Simulation summary

| Compound | Space group | System | Functional | Remark | Result |
|---|---|---|---|---|---|
| Ti2Sn3SSe9 | #8 | nanosheet, 1L nanosheet | HSE03 | - | DOS within ~0.2 eV of E_F 0.176 states/eV per atom |
| CsIF6 | R-3 | (11-20) surface, 12.2 Å film | DFT (r2SCAN) | - | surface energy per unit area 0.0 J m⁻² |
| AgGe2As3 | Cc | (010) surface, 6.1 Å film | vdW-DF-cx | doubtful: it includes the strain energy of another functional's geometry | surface energy per unit area 0.7 J m⁻² |
| 2H-BaNiO3 | P63/mmc | Se substituting for Ni, 1 in 6 | DFT-LDA | doubtful: it includes the strain energy of another functional's geometry | substitutional energy 1.0 eV |
| Y4SeS2(10-11) slab | #166 | 10.0 Å thick film | DFT (r2SCAN) | - | DOS within ~0.2 eV of E_F 0.636 states/eV per atom |
| ordered Mg0.5Zn0.5S0.5Se0.5 | #6 | point defect I_Se (site 4 of 4), substitution level 1/8 | DFT (PBEsol) | doubtful: the moment doesn't fit the electron count, so bands are partly filled on this k-mesh | cell spin magnetic moment 0.741 μB; max. atomic spin moment m_s 0.098 μB |
| Ni5Ge(110) slab | #67 | 8.1 Å thick film | DFT (r2SCAN) | - | DOS within ~0.2 eV of E_F 1.088 states/eV per atom; spin polarisation in the vicinity of the Fermi level -62.69 %; max. atomic spin moment m_s 0.763 μB |
| Mo5B3 | #69 | - | DFT (r2SCAN) | - | cell parameter a 8.316 Å; b 8.322 Å; lattice constant c 10.86 Å |
| RaSrHfSnO6 | F-43m | Ba substituting for Ra, 1 in 4 | hybrid DFT (HSE06) | doubtful: it includes the strain energy of another functional's geometry | substitutional energy -0.6 eV |
| ZrW2MoN2(110) slab | #99 | 4.3 Å thick film | DFT (PBEsol) | - | vacuum work function 4.0 eV |
| ordered PtSe1.6Te0.4 | #156 | point defect Pt_Te^0 (site 1 of 2), 45-atom supercell, elemental reference states | DFT (r2SCAN) | doubtful: it includes the strain energy of another functional's geometry | formation energy E_f 0.7 eV |
| PbO2 | C2/m | (100) surface, 7.8 Å film | DFT-LDA | - | calculated lowest direct band-gap energy E_dir 0.535 eV |